Calculated properties

Formula & Case & Method & Remark & Core-level Ir 4f7/2 binding energy (from the Fermi level, calibrated to one measured line) [eV] & Core-level Ir 4f7/2 binding-energy shift (relative to the substrate's own line) [eV] & Initial-state part of the Ir 4f7/2 shift (relative to the substrate's own line) [eV] & Final-state (screening) part of the Ir 4f7/2 shift (relative to the substrate's own line) [eV] \\
\hline
uncovered (111) face of iridium & surface Ir atom (bonded to 9 Ir, and to C of the adsorbate; 0.2 Å above the adsorbate-free surface's top heavy atom) beside reacted HCHO (split into CHO (on Ir) and H (on Ir)), adsorbed at an areal density of 0.98/nm² & r²SCAN ΔSCF on r²SCAN+rVV10 geometries & other products may be lower & 60.69 & -0.12 & -0.36 & 0.24 \\